MACE-MPA-0 (machine-learned potential) run on Ba₂AuO₄ [I4/mmm] finished: VRH shear modulus G = 33.78 GPa, VRH Young's modulus = 87.33 GPa, elastic stiffness coefficient c11 = 119.6 GPa, elastic stiffness coefficient c12 = 37.76 GPa, elastic stiffness coefficient c13 = 43.08 GPa, elastic stiffness coefficient c33 = 149.6 GPa
PBEsol run on Mg2GeO4 [Fd-3m] finished: VRH shear modulus G = 100.9 GPa, VRH Young's modulus = 253.0 GPa, elastic stiffness coefficient c11 = 281.1 GPa, elastic stiffness coefficient c12 = 116.5 GPa, elastic stiffness coefficient c44 = 115.6 GPa, Poisson's ratio (Hill) = 0.254; vs experimental value: shear modulus = 110 GPa (spinel, single crystal, 298 K), C11 = 300 GPa (spinel, single crystal, 298 K), C12 = 118 GPa (spinel, single crystal, 298 K), C44 = 126 GPa (spinel, single crystal, 298 K)